Calculated properties

Crystal & Symmetry & Case & Theory & Result \\
\hline
Fe6ZnSi & P4/mmm & on the lattice of Fe6SnSi & PBEsol & density of states within about 0.2 eV of the Fermi level 0.889 states/eV per atom; spin polarisation near the Fermi level -43.53 %; largest spin moment on one atom 2.502 μB \\
Mg2LaAs2 & P-3m1 & - & r2SCAN+SOC & density of states within about 0.2 eV of the Fermi level 0.358 states/eV per atom \\
tetragonal ZrHfAg & P4/nmm & with the lattice vectors of ZrTaAg & r2SCAN & density of states within about 0.2 eV of the Fermi level 1.171 states/eV per atom; Drude plasma energy (mean over directions) 4.994 eV; Drude plasma energy (in the basal plane) 5.591 eV; Drude plasma energy (along c) 3.508 eV; resistivity times mean free path, ρλ (mean over directions) 7.956 10⁻¹⁶ Ω m²; resistivity times mean free path, ρλ (in the basal plane) 6.259 10⁻¹⁶ Ω m² \\
cubic Zr$_{6}$InSi & Pm$\bar{3}$ & - & rSCAN & density of states within about 0.2 eV of the Fermi level 1.254 states/eV per atom \\
trigonal La$_{3}$Zr$_{2}$N$_{4}$ & P$\bar{3}$m1 & - & LAK & density of states within about 0.2 eV of the Fermi level 0.409 states/eV per atom \\
rhombohedral Sn$_{9}$Si & R3m & - & r2SCAN+SOC & density of states within about 0.2 eV of the Fermi level 0.033 states/eV per atom \\
cubic AuGaSn & F$\bar{4}$3m & with the lattice vectors of NiGaSn & vdW-DF3-opt1 & density of states within about 0.2 eV of the Fermi level 0.257 states/eV per atom; mean Fermi velocity 11.24 10⁵ m/s \\
orthorhombic SrCaMg$_{4}$Ga$_{2}$Sn$_{2}$ & Amm2 & - & BEEF-vdW & density of states within about 0.2 eV of the Fermi level 0.304 states/eV per atom \\
tetragonal NbPtAl$_{2}$ & P4/mmm & uniaxial [001] strain of +1.5% & MN15-L & density of states within about 0.2 eV of the Fermi level 0.388 states/eV per atom; mean Fermi velocity 4.974 10⁵ m/s \\
orthorhombic NbMo & Cmmm & - & LDA & density of states within about 0.2 eV of the Fermi level 0.598 states/eV per atom; mean Fermi velocity 8.069 10⁵ m/s; energy relative to the CsCl type structure 44.61 meV/atom \\
Ba2Rh & P-3m1 & - & TPSS & density of states within about 0.2 eV of the Fermi level 0.692 states/eV per atom; mean Fermi velocity 4.310 10⁵ m/s \\
orthorhombic TaMoSi & Cmcm & - & r2SCAN & density of states within about 0.2 eV of the Fermi level 0.467 states/eV per atom; Drude plasma energy (mean over directions) 4.613 eV; resistivity times mean free path, ρλ (mean over directions) 12.89 10⁻¹⁶ Ω m² \\
L12 Pd$_{3}$Cu & - & - & r2SCAN+D3(BJ)-ATM & density of states within about 0.2 eV of the Fermi level 0.936 states/eV per atom; Drude plasma energy (mean over directions) 6.938 eV; resistivity times mean free path, ρλ (mean over directions) 6.117 10⁻¹⁶ Ω m² \\
WAlS4 & Cmmm & - & PBEsol & density of states within about 0.2 eV of the Fermi level 0.592 states/eV per atom \\
SnGe6C & P3m1 & +2.25% uniaxial strain along [0001] & LDA & density of states within about 0.2 eV of the Fermi level 0.258 states/eV per atom; energy relative to the unstrained cell 5.287 meV/atom; uniaxial stress, positive in tension 3.424 GPa \\
tetragonal Tl$_{4}$GeBi$_{2}$S & I$\bar{4}$2m & - & r2SCAN+D3(BJ)-ATM & density of states within about 0.2 eV of the Fermi level 0.171 states/eV per atom \\
Pd5Pt & P4/mmm & on the lattice of Pd5Ni & HSE06 & density of states within about 0.2 eV of the Fermi level 1.293 states/eV per atom \\
monoclinic Ti$_{2}$V$_{3}$C$_{4}$ & C2/m & - & r2SCAN & density of states within about 0.2 eV of the Fermi level 0.413 states/eV per atom \\
Ag6In & C2/m & on the lattice of Ag6Al & HISS & density of states within about 0.2 eV of the Fermi level 0.218 states/eV per atom \\
MgLaZn2Ge2 & P-3m1 & - & r2SCAN & density of states within about 0.2 eV of the Fermi level 0.294 states/eV per atom; Drude plasma energy (mean over directions) 5.237 eV; Drude plasma energy (in the basal plane) 5.945 eV; Drude plasma energy (along c) 3.403 eV; resistivity times mean free path, ρλ (mean over directions) 15.71 10⁻¹⁶ Ω m²; resistivity times mean free path, ρλ (in the basal plane) 12.46 10⁻¹⁶ Ω m² \\
monoclinic AuCuZn$_{4}$ & C2/m & - & LDA & density of states within about 0.2 eV of the Fermi level 0.236 states/eV per atom \\
tetragonal AuAg$_{2}$Zn & P4/mmm & - & r2SCAN & density of states within about 0.2 eV of the Fermi level 0.272 states/eV per atom; mean Fermi velocity 11.55 10⁵ m/s; Drude plasma energy (mean over directions) 8.512 eV; Drude plasma energy (in the basal plane) 8.513 eV; Drude plasma energy (along c) 8.511 eV; resistivity times mean free path, ρλ (mean over directions) 8.971 10⁻¹⁶ Ω m² \\
rhombohedral ScZrN$_{2}$ & R$\bar{3}$m & - & HSE06 & density of states within about 0.2 eV of the Fermi level 0.205 states/eV per atom; mean Fermi velocity 9.162 10⁵ m/s \\
tetragonal Mg$_{2}$ScNi$_{3}$ & P4/mmm & - & vdW-DF-cx & density of states within about 0.2 eV of the Fermi level 0.599 states/eV per atom \\